Calculated properties

Formula, Space group, Case, Functional, Remark, Result
strontium dithionate (SrS2O6), -, "Cl_S in a sheet, 12.5% Cl", PBEsol, -, total spin magnetic moment of the cell 1 μB; largest atomic spin magnetic moment 0.133 μB
La2Cu3MnGe4, C222, "In substituting for Ge (site 1 of 3), 1 in 12", r2SCAN, doubtful, total spin magnetic moment of the cell 12.5 μB
alpha-PbO2-type manganese(II) fluoride, -, "neutral v_F, 24-atom cell", r²SCAN+rVV10, -, total spin magnetic moment of the cell 1 μB; largest atomic spin magnetic moment 4.470 μB
tetragonal barium molybdate, -, "Co_Mo, 1 in 4", r2SCAN, -, total spin magnetic moment of the cell 3 μB; largest atomic spin magnetic moment 1.688 μB
YS2, C2/m, "Zr substituting for Y, 1 in 8", PBEsol, "doubtful: the moment doesn't fit the electron count, so bands are partly filled on this k-mesh", total spin magnetic moment of the cell 0.702 μB; largest atomic spin magnetic moment 0.229 μB
SnGe3Si6, "Cm, monoclinic", "neutral v_Si (site 6 of 6), 30-atom cell", r2SCAN, "doubtful: the moment doesn't fit the electron count, so bands are partly filled on this k-mesh", total spin magnetic moment of the cell 0.667 μB; largest atomic spin magnetic moment 0.096 μB
tungsten trioxide (WO3), "P-421m, tetragonal", "Pd_W, 1 in 8", LDA, "doubtful: the moment doesn't fit the electron count, so bands are partly filled on this k-mesh", total spin magnetic moment of the cell 1.777 μB; largest atomic spin magnetic moment 0.790 μB
orthorhombic perovskite lanthanum gallate, -, "Er_La, 1 in 8", PBEsol, -, total spin magnetic moment of the cell 3 μB; largest atomic spin magnetic moment 2.856 μB